Task: estimate the HISS result for an O dangling bond (backed by two Hf) with F in place of the O near the interface of amorphous HfO2 on monolayer MoS2 (1.2 Å into the amorphous HfO2 from interface 1) (remark: one site in one model; not checked against measurements).
Answer: passivation reaction energy (negative if exothermic) exchanging atoms with F2 molecules and O2 molecules (Fermi level at mid-gap of monolayer MoS2) -3.23 eV